Q: What does r2SCAN+rVV10 give for Cu3SF [Pbcm]?
A: The crystal density is 6.09 g/cc, the signed distance to the hull of all other phases (positive above) is 40 meV atom⁻¹ and the atomization energy per atom is 3.92 eV/atom.

Task: estimate the r2SCAN+rVV10 result for LiBa<sub>4</sub>GaSb<sub>4</sub> [I222].
Answer: crystal density 5.13 g/cc, signed distance to the hull of all other phases (positive above) -1 meV atom⁻¹ and atomization energy per atom 3.59 eV/atom

Task: estimate the r2SCAN meta-GGA result for TaWFe6 [R-3m].
Answer: crystal density 11.21 g/cc, signed distance to the hull of all other phases (positive above) 210 meV atom⁻¹, atomization energy per atom 5.32 eV/atom and density of states at the Fermi level 0.92 per eV per atom

Task: estimate the r2SCAN+rVV10 result for Ni<sub>3</sub>RuSb<sub>3</sub> [P6<sub>3</sub>/mmc].
Answer: crystal density 9.01 g/cc, signed distance to the hull of all other phases (positive above) 288 meV atom⁻¹, atomization energy per atom 4.20 eV/atom and density of states at the Fermi level 0.45 per eV per atom

Q: What does r2SCAN meta-GGA give for Pd<sub>6</sub>BiSe<sub>2</sub> [I4mm]?
A: The crystal density is 10.02 g/cc, the signed distance to the hull of all other phases (positive above) is 61 meV atom⁻¹, the atomization energy per atom is 3.78 eV/atom and the density of states at the Fermi level is 0.64 per eV per atom.

Task: estimate the r2SCAN meta-GGA result for YGa<sub>3</sub>O<sub>6</sub> [Pna2<sub>1</sub>].
Answer: crystal density 5.83 g/cc and atomization energy per atom 5.50 eV/atom

Q: What does r2SCAN meta-GGA give for Li2IrTeSe5 [P21/c]?
A: The crystal density is 6.32 g/cc, the signed distance to the hull of all other phases (positive above) is 62 meV atom⁻¹, the atomization energy per atom is 3.37 eV/atom and the density of states at the Fermi level is 0.39 per eV per atom.

Q: What does r2SCAN+rVV10 give for FeSc<sub>2</sub>TaS<sub>6</sub> [P312]?
A: The crystal density is 4.43 g/cc, the atomization energy per atom is 5.50 eV/atom and the density of states at the Fermi level is 0.364 per eV per atom.

Task: estimate the r2SCAN+rVV10 result for FeGeS2 [Pmn21].
Answer: crystal density 3.92 g/cc, signed distance to the hull of all other phases (positive above) 68 meV atom⁻¹ and atomization energy per atom 4.15 eV/atom

Task: estimate the r2SCAN meta-GGA result for Ti<sub>5</sub>CoC<sub>5</sub> [P4/nmm].
Answer: crystal density 5.24 g/cc, atomization energy per atom 6.88 eV/atom and density of states at the Fermi level 0.247 per eV per atom

Q: What does r2SCAN meta-GGA give for Hf<sub>3</sub>Nb<sub>5</sub>S<sub>4</sub> [C2/m]?
A: The crystal density is 8.53 g/cc, the signed distance to the hull of all other phases (positive above) is 50 meV atom⁻¹, the atomization energy per atom is 6.26 eV/atom and the density of states at the Fermi level is 0.44 per eV per atom.

Task: estimate the r2SCAN+rVV10 result for SiS3 [Cm].
Answer: crystal density 2.16 g/cc, signed distance to the hull of all other phases (positive above) 37 meV atom⁻¹ and atomization energy per atom 4.04 eV/atom